Computed values

- corundum-type gallia, H incorporated on the O sublattice: HSE06 shortest H–Ga bond length, q = +1 1.87 angstrom, off-center distance of the H dopant, charge state +1 0.25 angstrom